{"formula": "Zr3Ni4Sb2As2", "sg": "Fmm2", "case": "neutral As-on-Sb antisite, 33-atom cell", "xc": "r²SCAN", "avg. 1NN radial relaxation around the defect (+ outward, − inward) [Å]": -0.064, "largest displacement magnitude among host-lattice atoms [Å]": 0.095}
{"formula": "HfMg14Ca", "sg": "No. 187", "case": "neutral Va_Mg center (next to 2 Hf and 10 Mg), supercell size: 32 atoms", "xc": "r²SCAN", "avg. 1NN radial relaxation around the defect (+ outward, − inward) [Å]": -0.033, "largest displacement magnitude among host-lattice atoms [Å]": 0.080}
{"formula": "Ta2Y2C3", "sg": "No. 2", "case": "neutral Va_C center (next to 3 Ta and 3 Y), supercell size: 35 atoms", "xc": "r²SCAN", "avg. 1NN radial relaxation around the defect (+ outward, − inward) [Å]": 0.069, "largest displacement magnitude among host-lattice atoms [Å]": 0.146}
{"formula": "BiPb2ScO6", "sg": "No. 14", "case": "neutral Va_Pb center, supercell size: 40 atoms", "xc": "PBEsol", "avg. 1NN radial relaxation around the defect (+ outward, − inward) [Å]": 0.197, "largest displacement magnitude among host-lattice atoms [Å]": 0.382}
{"formula": "AlZrHf2", "sg": "No. 123", "case": "neutral Hf_Zr center, supercell size: 32 atoms", "xc": "r²SCAN", "avg. 1NN radial relaxation around the defect (+ outward, − inward) [Å]": -0.009, "largest displacement magnitude among host-lattice atoms [Å]": 0.009}
{"formula": "La8Si5As", "sg": "No. 82", "case": "neutral Va_La center (site 2 of 2), supercell size: 28 atoms", "xc": "r²SCAN", "avg. 1NN radial relaxation around the defect (+ outward, − inward) [Å]": 0.006, "largest displacement magnitude among host-lattice atoms [Å]": 0.435}
{"formula": "Li7VN4", "sg": "P42/nmc", "case": "neutral V-on-Li antisite (next to 4 Li, 4 N and 2 V), 48-atom cell", "xc": "PBEsol", "avg. 1NN radial relaxation around the defect (+ outward, − inward) [Å]": 0.008, "largest displacement magnitude among host-lattice atoms [Å]": 0.159}
{"formula": "TaFeMg2O6", "sg": "No. 146", "case": "neutral Va_O center (site 1 of 2), supercell size: 40 atoms", "xc": "r²SCAN", "remark": "not the ground state", "avg. 1NN radial relaxation around the defect (+ outward, − inward) [Å]": 0.120, "largest displacement magnitude among host-lattice atoms [Å]": 0.313}
{"formula": "La6RhP2S3", "sg": "C2/m", "case": "neutral P vacancy, 36-atom cell", "xc": "r²SCAN", "avg. 1NN radial relaxation around the defect (+ outward, − inward) [Å]": 0.048, "largest displacement magnitude among host-lattice atoms [Å]": 0.097}
{"formula": "Ga8P5Sb3", "sg": "No. 146", "case": "neutral P_Sb center, supercell size: 32 atoms", "xc": "r²SCAN", "avg. 1NN radial relaxation around the defect (+ outward, − inward) [Å]": -0.200, "largest displacement magnitude among host-lattice atoms [Å]": 0.228}
{"formula": "WVTiSi6", "sg": "No. 3", "case": "neutral Va_Ti center, supercell size: 36 atoms", "xc": "r²SCAN", "avg. 1NN radial relaxation around the defect (+ outward, − inward) [Å]": -0.067, "largest displacement magnitude among host-lattice atoms [Å]": 0.140}
{"formula": "Ni3Si4", "sg": "No. 2", "case": "neutral Va_Si center (6-fold site), supercell size: 35 atoms", "xc": "r²SCAN", "avg. 1NN radial relaxation around the defect (+ outward, − inward) [Å]": 0.070, "largest displacement magnitude among host-lattice atoms [Å]": 0.175}
{"formula": "Cd2SSe", "sg": "No. 160", "case": "neutral Se_S center (site 1 of 4), supercell size: 48 atoms", "xc": "HSE06", "avg. 1NN radial relaxation around the defect (+ outward, − inward) [Å]": 0.085, "largest displacement magnitude among host-lattice atoms [Å]": 0.094}
{"formula": "RhV2C", "sg": "No. 194", "case": "neutral Va_V center, supercell size: 32 atoms", "xc": "r²SCAN", "avg. 1NN radial relaxation around the defect (+ outward, − inward) [Å]": 0.002, "largest displacement magnitude among host-lattice atoms [Å]": 0.086}
{"formula": "Cd7MgSSe7", "sg": "No. 156", "case": "neutral S_Se center (site 6 of 7), supercell size: 48 atoms", "xc": "HSE06", "avg. 1NN radial relaxation around the defect (+ outward, − inward) [Å]": -0.088, "largest displacement magnitude among host-lattice atoms [Å]": 0.098}
{"formula": "AlFeMnNb", "sg": "No. 216", "case": "neutral Al_Fe center, supercell size: 32 atoms", "xc": "PBEsol", "avg. 1NN radial relaxation around the defect (+ outward, − inward) [Å]": 0.055, "largest displacement magnitude among host-lattice atoms [Å]": 0.064}